At the DFT (r2SCAN) level, the substitutional Mo-S pair (both on Cu sites) in copper (No. 225) (supercell of 108 sites, pair distance 4.53 Å, ideal sites 4.37 Å apart, 2 shared host neighbours) shows a relaxation volume difference ΔΩ_rel (pair minus sum of isolated defects) of -0.1 Å3, a maximum displacement d_max of the host atoms of 0.06 Å, a Bader charge on Mo of 0.55 e, a closest Mo-Cu contact of 2.56 Å, an offset Δr(Mo) from the lattice site of 0.02 Å and a Bader charge on S of -0.75 e.

At the PBE0-D3(BJ)/SMD//B3LYP-D4 level, the aqueous cleavage of the Si-O bond of SiF3-OSiH3 (a cluster model of SiO2) by H3PO4 (3 further explicit waters, etchant at 1 mol/L, associative path) (remark: this method missed its lab check) shows a G_rel of the product complex (25 °C, reference: infinitely separated reactants) of 26.2 kJ mol⁻¹.